Simulation summary

Bi2 Mg1 O6 in P$\bar{3}$1m; MACE-MPA-0 (machine-learned potential); elastic constant C44: 37.52 GPa; Poisson's ratio (Hill average): 0.327; longitudinal speed of sound in a polycrystal: 4.556 km/s; transverse speed of sound in a polycrystal: 2.311 km/s; elastic Debye temperature: 323.0 K
Nb2InO6 in C2/m, at 4 GPa; DFT (r2SCAN); longest distance from Nb to its first shell of neighbours: 2.223 Å; change in volume: -4.805 %
AgCuIn4 in C2/m; DFT-PBEsol (remark: doubtful: it relaxed to a cell whose proportions differ from the given one's by over 8%); volume: 21 Å³ per atom
Pb4 S3 Se2 Sn1 in I4/mmm; hybrid DFT (HSE06); theoretical smallest direct gap: 0.483 eV
ordered K$_{3}$Zn$_{0.5}$Cd$_{0.5}$H$_{5}$ in I$\bar{4}$2m, +1% equibiaxial strain in (001); DFT-PBEsol; hole mass (harmonic mean over directions): 1.817 m_e; energy relative to the unstrained cell: 0.212 meV/atom; mean in-plane stress, positive in tension: 0.280 GPa
Cu1 K1 Mg1 S2 in P2/c; PBEsol+D3(BJ); electron effective mass: 0.75 electron masses
NaCuIn2Se4 in C2; SevenNet-0+D3(BJ) (machine-learned potential); energy relative to the I-42m order: 2.689 meV/atom
Po in P3$_{2}$21; hybrid DFT (HSE06); lowest optical phonon at the zone centre (negative if imaginary): 61.52 cm⁻¹
Cu1 Pd5 in Cmmm; PET-OMat-S (machine-learned potential); formation energy: -0.1 eV per atom
PdPt2NiGe2 in P3m1, at 1.5 GPa; DFT-PBEsol; theoretical band gap: 0.0 eV
Al1 B2 N3 in P6$_{3}$/m; evGW0@r²SCAN; theoretical smallest direct gap: 4.725 eV
Br1 C7 F4 N1 in Pna2$_{1}$, pressure: 2 GPa; HSE06+D3; electron effective mass: 2.70 electron masses
Al1 Pt2 Ti1 in P4/mmm; EAM (force field) (remark: doubtful: it relaxed to a cell whose proportions differ from the given one's by over 8%; without LO-TO splitting); highest zone-center phonon: 276 cm⁻¹
Ba2 Cu1 Pt1 in R3m, -1.5% equibiaxial strain in (0001); MS1; density of states within about 0.2 eV of the Fermi level: 0.888 states/eV per atom; mean Fermi velocity: 3.161 10⁵ m/s
C$_{10}$H$_{8}$Cl$_{2}$CuI$_{2}$N$_{2}$ in P$\bar{1}$, under uniaxial strain of +1.5% in the [100] direction, other dimensions fixed; optB88-vdW; magnetic moment: 0.0 μB per atom
Ca5 Ga4 Ge1 in P4/mmm; PET-OMat-S (machine-learned potential) (remark: doubtful: it relaxed to a cell whose proportions differ from the given one's by over 8%); lowest optical phonon at the zone centre (negative if imaginary): 51.21 cm⁻¹
Y2InC in P63/mmc; MS0; formation energy: -0.5 eV per atom
Nb11 Ta1 in Cmmm, pressure: 3 GPa; hybrid DFT (HSE06); theoretical band gap: 0.0 eV
ordered Sn$_{0.25}$Si$_{0.75}$O$_{2}$ in C2, +3% equibiaxial strain in (001); DFT-PBEsol (remark: doubtful: the cell's symmetry or starting geometry may have kept it from a lower structure); lowest optical phonon at the zone centre (negative if imaginary): 54.50 cm⁻¹
Lu1 Te2 Tl1 in P6$_{3}$/mmc, at the lattice parameters of CsLuTe$_{2}$; DFT (r2SCAN); bulk modulus: 18 GPa
Li6TaBiO8 in Fmm2, -2% uniaxial strain along [010]; hybrid DFT (HSE06); theoretical smallest direct gap: 3.939 eV; hole mass (harmonic mean over directions): 2.107 m_e; energy relative to the unstrained cell: 1.852 meV/atom; uniaxial stress, positive in tension: -3.081 GPa
B1 Cu1 S1 Se1 in Cc, +0.8% equibiaxial strain in (100); DFT-PBEsol; hole mass (harmonic mean over directions): 0.356 m_e; median energy of the optical transitions: 4.789 eV; energy relative to the unstrained cell: 1.329 meV/atom; mean in-plane stress, positive in tension: 1.821 GPa
Na2LaYSe4 in P2/m; DFT-PBEsol (remark: doubtful); electron effective mass: 0.52 electron masses
WNb2S4Se2 in P3m1, +1.5% biaxial strain in the (0001) plane; mBEEF; theoretical band gap: 0.0 eV